First-principles data

compound & space group & theory & result \\
\hline
cubic PdGa$_7$ intermetallic & Fm$\bar{3}$m & SG4 & formation energy per atom -0.1 eV/atom \\
InGa6Sb7 & I-4m2 & DFT-PBEsol & C$_{44}$ 35.28 GPa; polycrystalline Poisson's ratio ν (Hill average) 0.261; empirically estimated Vickers hardness 4.259 GPa; speed of sound (longitudinal, polycrystalline) 3.950 km/s; polycrystalline shear wave velocity 2.246 km/s; elastic-constant Debye temperature T$_D$ 240.9 K \\